Calculated properties

r2SCAN+rVV10 gives monoclinic Tl₅Br₂F₃ (C2/m, No. 12) a field gradient Vzz (Br) of -3.83 ×10²¹ V/m², a field gradient's asymmetry (Br) of 0.20, a quadrupole coupling size (Br) of 28.6 MHz and a highest NQR line (Br) of 14.4 MHz. r2SCAN+rVV10 predicts that triclinic C₁₄H₁₁F₆N₂OP (P-1, No. 2) has an electron mass (at 6° from the normal to the bc plane) of 0.97 m_e, an electron mass (at 19° from c) of 3.6 m_e and an electron mass (at 16° from b) of 11 m_e. HSE gives Cs3KMg2Cl8 (P-3m1) a calculated least direct gap of 6.43 eV and a calculated band gap with spin-orbit coupling of 6.39 eV. r²SCAN predicts that LaSc2Mg (Immm) has a quadrupole coupling size (Sc) of 7.70 MHz, a highest NQR line (Sc) of 1.65 MHz, a field gradient Vzz (Mg) of -0.60 ×10²¹ V/m², a field gradient's asymmetry (Mg) of 0.96, a quadrupole coupling size (Mg) of 2.90 MHz and a highest NQR line (Mg) of 0.772 MHz.